Calculated properties

splitting of Zn(OH)(H2O)2-OZn(OH)(H2O)2 at the Zn-O linkage by aqueous HBr etchant (cluster model for IGZO, ITO and other In, Ga, Zn or Sn oxides), 3 further explicit waters, etchant at 1 mol/L, its parts already together, a path on which the metal first binds the new group
functional: PBE0-D3(BJ)/SMD//B3LYP-D4
remark: this method missed its lab check; the change with temperature is unreliable; the metal has fewer neighbors than in many solids, so may react far more easily than its film; the metal may hold too few waters; ωB97M-V's barriers on metals are below measured ones; forms with a further bridge, which can be much lower, were left out
common logarithm of the transition-state theory (TST) rate per bond per second with 1 molar pre-associated etchant at 80 °C: 7.0

rupture of the Si–N linkage of Si(NH2)2(OH)–NHSiH3 (a molecular model of silicon nitride) by H3PO4 and H3O⁺ acting together in water, 3 further explicit waters, etchant at 1 mol/L, its parts already together, associative path
functional: LC-ωPBE-D3(BJ)/SMD//B3LYP-D4
remark: this method missed its lab check; the change with temperature is unreliable; probably overstates the barrier, as another protonated group would leave first; ωB97M-V's Si-N barriers are far below those from measured etch rates
common logarithm of the transition-state theory (TST) rate per bond per second with 1 molar pre-associated etchant at 80 °C: 5.1
common logarithm of the transition-state theory (TST) rate per bond per second with 1 molar pre-associated etchant at 160 °C: 6.8

OH⁻-mediated Si–N bond breaking in the Si(NHSiH3)(NH2)2-NH2 cluster model of silicon nitride in water, 3 further explicit waters, etchant at 1 mol/L, associative path
functional: ωB97M-V/C-PCM//B3LYP-D4
remark: this method missed its lab check; the change with temperature is unreliable; ωB97M-V's Si-N barriers are far below those from measured etch rates
log10 of the pseudo-first-order Eyring rate constant per bond in s⁻¹ at 80 °C and 1 mol/L etchant: 1.8

aqueous cleavage of the Si-O bond of Si-OH at a corner of the cube Si8O12, whose other corners bear H (a cluster model of SiO2) by HF, 3 further explicit waters, etchant at 1 mol/L, associative path
functional: LC-ωPBE-D3(BJ)/SMD//B3LYP-D4
remark: this method missed its lab check; the change with temperature is unreliable
log10 of the pseudo-first-order Eyring rate constant per bond in s⁻¹ at 80 °C and 1 mol/L etchant: 3.7